Calculated properties

[PBEsol] Ni5Au2Sn (space group I4/mmm): lowest optical phonon at the zone centre (negative if imaginary) = 92.22 cm⁻¹
[rVV10] carbon ditelluride (space group Cmce), at 1.5 GPa: density of states within about 0.2 eV of the Fermi level = 0.071 states/eV per atom
[r2SCAN] In2AlSb3 (space group I4/mmm), +3% uniaxial strain along [110]: lattice constant a = 4.275 Å, lattice constant c = 17.83 Å, density = 6.341 g/cm³, mean distance to the nearest neighbour = 2.905 Å, shortest distance from In to its first shell of neighbours = 2.974 Å, longest distance from In to its first shell of neighbours = 3.081 Å
[HSE06] Au3NbTe4 (space group Imm2): calculated band gap = 0.00 eV
[PBEsol] Mg2Zn3O5 (space group Imm2), -3% biaxial strain in the (001) plane: calculated smallest direct gap = 1.491 eV; vs measured: Zn0.6Mg0.4O (alloy, wurtzite, P63mc): optical gap = 4.35 eV (film, 298 K, direct-gap plot, excitonic edge, barrier layer, optical transmittance)
[r2SCAN] HfV2NiSi2 (space group R-3m), with the lattice vectors of TiV2NiSi2: calculated band gap = 0.00 eV
[MACE-MPA-0 (machine-learned potential)] YSc2InN (space group P4/mmm), (100) plane strained biaxially by +3%: energy relative to the unstrained cell = 15.78 meV/atom, mean in-plane stress, positive in tension = 4.072 GPa
[PBEsol] GdAgOS (space group P4/nmm), on the lattice of GdAgOSe: mean distance to the nearest neighbour = 2.489 Å, mean distance from the S site to its 4 nearest neighbours = 2.696 Å
[PBEsol+SOC] GdPd2Si2 (space group I4/mmm), uniaxially strained by -3% along [001]: density of states within about 0.2 eV of the Fermi level = 0.496 states/eV per atom, largest spin moment on one atom = 6.761 μB, largest orbital moment on one atom, in size = 0.044 μB
[HSE06] Rh5Co (space group P-3m1): density of states within about 0.2 eV of the Fermi level = 0.729 states/eV per atom, spin polarisation near the Fermi level = -13.02 %, largest spin moment on one atom = 2.323 μB
[rev-vdW-DF2] bismuth sulfobromide (space group Pnma), with the lattice vectors of BiSI: mean electron mass = 0.41 m_e
[TASK] Cd2Mg6S5Te3 (space group P3m1), (0001) plane strained biaxially by -1%: calculated smallest direct gap = 1.805 eV